Task: estimate the r2SCAN meta-GGA result for Ga-site Ni in the core of the 90° Ga-core Shockley partial in GaP [F-43m, no. 216] (Burgers vector 1/6⟨112⟩, line along ⟨110⟩, glide plane (111), core structure: glide set, with the double-period reconstruction, one defect per 15.4 Å of line) (remark: this method missed its lab check in Si).
Answer: binding energy to the dislocation (positive = attractive) at a Fermi level 0.45 eV above the VBM 1.18 eV and binding energy to the dislocation (positive = attractive) at a Fermi level 1.27 eV above the VBM 0.17 eV

Q: What does r2SCAN+rVV10 give for a surface Zn atom (bonded to 3 F and O, and to O of the adsorbate; 1.3 Å below the adsorbate-free surface's top heavy atom) beside reacted hexafluoroacetylacetone (enol) (split into C5HF6O2 (on Zn) and H (on O)) on fluorinated wurtzite ZnO(10-10) slab, 11.9 F per nm² (adsorbed at an areal density of 0.75/nm²) (remark: the surface is metastable, as it has a lower form; other products may be lower)?
A: The length of the shortest zinc–fluorine bond is 1.94 Å, the longest Zn–F bond length is 2.19 Å, the r(Zn-O) is 2.04 Å and the surface–adsorbate Zn–O bond length is 2.10 Å.

Q: What does r2SCAN meta-GGA give for an O atom (bonded to 1 In, 1 Ga and 2 Zn; 2.99 Å from the defect) at an O vacancy (charge 0; the missing O was bonded to 1 In and 2 Zn; nearest metals Zn at 1.7 Å, Zn at 1.8 Å, In at 1.8 Å, In at 3.2 Å and Ga at 3.5 Å) in amorphous mixed oxide of indium, gallium and zinc in the atomic proportions 3:1:2 (remark: such values missed their lab check; a learned potential made the glass; the sign means little, as η is near 1)?
A: The C_Q (e²qQ/h) of ¹⁷O is -2.27 MHz and the EFG tensor asymmetry is 0.99.

Q: What does DD-PBE0 on HSE06 geometries give for the complex formed by N-site S and N-site C in wurtzite AlN [P63mc, no. 186] (charge +1, spin 1/2, about Cs symmetry, nucleus: Al with 3 N at 1.85 to 1.86 Å and 1 S at 2.21 Å, 3.15 Å from the atom with the most spin)?
A: The ²⁷Al nuclear quadrupole coupling constant (NQCC) is 12.5 MHz and the net spin within the atom's Voronoi cell is 0.001 electrons.

Task: estimate the rev-vdW-DF2//r2SCAN+rVV10 result for the reaction Hf(C2H5)2* + F* + Zn(C2H5)2(g) → Hf(C2H5)3* + ZnF(C2H5)(g) at a top Hf atom (originally bonded to 6 F) on HfOF2 in the amorphous phase (1.39 nm² slab cell) (remark: not checked against measurements; one site of one small amorphous model).
Answer: reaction energy of the ligand's uptake 1.45 eV

Task: estimate the PBEsol on HSE06 geometries result for interstitial Ru in α-Al2O3 [R-3c] (charge +3, spin 1/2, about C1 symmetry, nucleus: Al with 6 O at 1.80 to 2.12 Å, 3.49 Å from the atom with the most spin).
Answer: ²⁷Al nuclear quadrupole coupling constant (NQCC) 2.97 MHz and net spin within the atom's Voronoi cell 0.003 electrons

Task: estimate the HSE06 + a hydrogenic model with r2SCAN's band mass result for O-site Br in ordered Mg0.5Zn0.5O [Pmc21, no. 26] (ordered alloy, lattice site 2a, coordination shell Mg ×2, Zn ×2 at avg. 1.98 Å) (remark: the host's gap may be too narrow; this method missed its lab check).
Answer: (+1/0) donor level above the valence band 3.78 eV and (+1/0) donor level below the conduction band 0.08 eV

Q: What does optB88-vdW//rev-vdW-DF2 give for the reaction MoO2F2* → MoO2F* + F* on Mo(110) precovered with 7.1 CH3 per nm² (1.12 nm² cell) (remark: the same calculation in rev-vdW-DF2 missed its lab check on clean surfaces' barriers; the barrier may be too high, as the path starts above the reactants' lowest state; the saddle has no imaginary mode on a rigid slab)?
A: The reaction barrier measured from the adsorbed reactant is 0.95 eV, the TS energy vs. gas-phase reactant is -2.06 eV and the TS energy shift, covered minus clean surface, gas-referenced is 1.61 eV.

Task: estimate the GGA-PBEsol result for the band of the Si-O stretch of OH bonded to Hf and Si (mixed with the torsion of OH bonded to Si; 2 modes per cell) at the reacting site before the step Hf-O-H* + GaMe3 → Hf-O-GaMe2* + CH4 (earlier: HfCl4 binds at O-H and loses Cl as HCl, then H2O replaces the grafted group's Cl with OH, releasing HCl (three times)) on alpha-cristobalite SiO2 (101) surface carrying 4.9 × 10¹⁴ single silanols/cm² (1.6 nm² per periodic cell).
Answer: d_avg of the bonds involved in the stretching mode 1.679 Å

Task: estimate the r2SCAN molecular dynamics result for one impact of a neutral 25 eV Ne atom on Si(100)-(2×1):Cl with one Cl per dimer Si atom (normal incidence, aimed 0.1 Å from the highest Si atom, on a line passing 0.75 Å from an Cl 1.9 Å above the top and 0.10 Å from an Si at the top, slab at 0 K, depths below the host's highest atom, negative above it) (remark: one trajectory, not a mean).
Answer: instantaneous penetration depth of the projectile at 27.2 fs -2.39 Å, instantaneous penetration depth of the projectile at 36.2 fs -2.18 Å, instantaneous penetration depth of the projectile at 65 fs -2.26 Å, instantaneous penetration depth of the projectile at 94.9 fs -2.55 Å, instantaneous penetration depth of the projectile at 118.9 fs -3.15 Å and instantaneous penetration depth of the projectile at 160.9 fs -4.39 Å

Task: estimate the HSE06 on r2SCAN+rVV10 geometries result for boron- and lutetium-codoped wurtzite AlN, with 4.17% and 4.17% of cation sites occupied, respectively (zero stress, one Al44B2Lu2N48 SQS supercell, coherent switching path through the planar layered-hexagonal structure) (remark: not checked against measurements).
Answer: polarization reversal barrier 253.0 meV per formula unit

Q: What does LAK on r2SCAN geometries give for a Zn atom (with a share of the trapped electrons; neighbours O at 1.94 and 1.98 Å; nearest metal Zn at 2.43 Å; 3.74 Å from the defect) at an O vacancy holding one H (charge -1; as H on metal; the missing O was bonded to 2 Ga and 2 Zn; nearest metals Ga at 1.8 Å, Zn at 2.2 Å, Ga at 2.4 Å, Zn at 3.3 Å and Ga at 3.6 Å) in amorphous mixed oxide of indium, gallium and zinc in the atomic proportions 1:3:2 (remark: such values missed their lab check; a learned potential made the glass; metals trap two of the electrons, and in HSE06 such forms are almost never as stable as charge +1)?
A: The C_Q(⁶⁷Zn) is 44.6 MHz and the EFG tensor asymmetry is 0.30.

Task: estimate the transition-state theory on RPBE-D3(0) on r2SCAN+rVV10 geometries result for a single S atom on freestanding 1L h-BN with one V_B defect (remark: not checked against measurements; only between two bound sites, not for getting free; leaving the opening costs more; rough, by a factor of ten or more; no tunnelling).
Answer: log₁₀ of the rate in s⁻¹ of crossing the membrane's permeation barrier from the landing site (T = 25 °C) -31.5 and log₁₀ of the rate in s⁻¹ of crossing the membrane's permeation barrier from the landing site (T = 400 °C) -6.8

Task: estimate the CCSD(T)//ωB97X-D3(BJ) result for the gas-phase oxidative addition RhCp + H2S → RhHCp(SH) (remark: the same calculation in ωB97M-V missed its lab check on activation energies; part of the path wasn't followed, so the barrier may be higher; its basis overbinds saddles with such heavy atoms, so the barrier is probably too low).
Answer: activation enthalpy ΔH‡ at 298 K relative to the separated reactants, triplet path -103.1 kJ/mol

Task: estimate the r2SCAN+rVV10 result for the etch step (*Ge)GeF3 + HF(g) + NH3(g) → *GeH + GeF4(g) + NH3(g) (HF breaking the last Ge-Ge back bond, with NH3 as the proton's relay; once the site has reacted with 2 HF) on H-terminated Ge(111) (one H per surface Ge atom) (A_cell = 1.25 nm²) (remark: not checked against measurements).
Answer: total binding energy of the two coadsorbed reactants relative to the free molecules and surface (negative if bound) -1.13 eV

Task: estimate the rev-vdW-DF2 result for the elementary step HCOOH* → COOH* + H* on CO-covered Ru(10-15) with 8.9 preadsorbed CO per nm² (slab cell with a surface area of 1.35 nm²) (remark: this method missed its lab check on clean surfaces' barriers; the barrier may be too high, as the path starts above the reactants' lowest state; the layer rearranges into a higher form than its reference, and a lower one may exist; the search may have missed a lower arrangement of the layer; the clean surface's value is doubtful).
Answer: TS energy shift, covered minus clean surface, gas-referenced 0.76 eV

Q: What does LAK on r2SCAN geometries give for an H atom (of a hydroxyl; nearest O at 0.983 and 1.89 Å; its O has In at 2.16 Å (which has 6 O), In at 2.32 Å (6 O), In at 2.48 Å (6 O)) at interstitial H (charge -1; as a hydroxyl; nearest metals In at 2.5 Å, In at 2.5 Å, Zn at 2.5 Å, In at 2.8 Å and In at 3.0 Å) in amorphous mixed oxide of indium, gallium and zinc in the atomic proportions 4:1:1 (remark: such values missed their lab check, which had only other elements; a learned potential made the glass; metals trap two of the electrons, and in HSE06 such forms are almost never as stable as charge +1; includes a lasting rearrangement of the glass)?
A: The ²H quadrupole coupling C_Q (eQV_zz/h) is 0.238 MHz and the EFG tensor asymmetry is 0.06.

Task: estimate the rev-vdW-DF2 on r2SCAN+rVV10 geometries result for the reaction La-O + NH3 → La-NH2 + H-O of one molecule with one La-O bond in amorphous La2Si2O7 (at the bond with the lowest transition state found) (remark: barely checked against measurements; a learned potential made the glass; probably about 0.2 eV too low, to judge by coupled cluster on molecules; the search is unsure in glasses with a metal; the attacked bond doesn't fully break).
Answer: activation energy Ea from the lowest-energy pre-reaction state at the bond 1.04 eV

Q: What does PBEsol + Kubo-Greenwood give for amorphous W36Si24C40 (melt-quenched, atoms at rest) (remark: the same calculation in r2SCAN missed its lab check on glasses; glasses richer in Si come out far too low; some light atoms bonded to each other; a learned potential made the glass)?
A: The residual electrical resistivity ρ_res is 247 micro-ohm cm.

Q: What does r2SCAN-D4/SMD//B3LYP-D4 with no outer waters give for the aqueous conversion of [Ti(C4H5O6)(OH)2(H2O)2]⁺ (distorted octahedral, singlet, ligand bound by 1 alcohol O and 1 alcohol OH, protonated at carboxyl O ×2 and coordinated alcohol O) to [Ti(C4H4O6)(OH)(H2O)3]⁺ (octahedral, singlet, ligand bound by 1 alcohol O and 1 carboxyl O, protonated at alcohol O and carboxyl O) (balanced by liquid water; ligand, in any protonation state: L-tartrate) (remark: not checked against measurements)?
A: The standard Gibbs energy difference (products − reactants) at 25 °C is -4.2 kJ/mol.

Task: estimate the PBEsol on r2SCAN+rVV10 geometries result for a zero-bias junction of w-ZnO(0001) with Hf-terminated HfN(111) on both sides (8-cation-layer monodomain film, rock-salt HfN electrodes strained to match it) (remark: not checked against measurements; an interface reacted; sensitive to the k-mesh; a band edge is near the Fermi level in r2SCAN+rVV10, so carriers may spill into the film).
Answer: Ez in the film (+z along the out-of-plane polarization) -0.9 MV/cm

Task: estimate the r2SCAN meta-GGA result for an O atom (bonded to 3 In and 1 Zn; 3.22 Å from the defect) at interstitial H (charge +1; as a hydroxyl; nearest metals Zn at 2.4 Å, In at 2.5 Å, In at 2.6 Å, In at 2.7 Å and In at 3.0 Å) in amorphous mixed oxide of indium, gallium and zinc in the atomic proportions 5:1:6 (remark: such values missed their lab check; a learned potential made the glass; the structure isn't a minimum in HSE06; the sign means little, as η is near 1).
Answer: C_Q (e²qQ/h) of ¹⁷O -2.05 MHz and EFG tensor asymmetry 0.99

Q: What does PBEsol on r2SCAN geometries give for P substituted at the Ni position in non-crystalline Ni60Nb40 (average over sites) (remark: the same calculation in r2SCAN missed its lab check; a learned potential made the glass; some hops differ from the host atom's; only 2 sites gave a value; sites were chosen for an easy hop of the host's atom)?
A: The difference in vacancy-mediated diffusion activation energy from Ni self-diffusion, taken as barrier difference less vacancy binding energy is -0.25 eV.

Q: What does r2SCAN meta-GGA give for hydrogen interstitial (H_i) in a-Al-Sn-Zn-O with Al:Sn:Zn = 1:2:4 (charge -1, hydroxyl O bonded to Zn at 1.99 and 2.01 Å, next O at 1.62 Å from H) (remark: a learned potential made the glass; this method's wavenumbers just missed their lab check)?
A: The O-H stretching vibration wavenumber without anharmonic correction is 3230 cm^-1, the O–H bond distance is 0.987 Å and the Bader net charge on hydrogen is 0.61 e.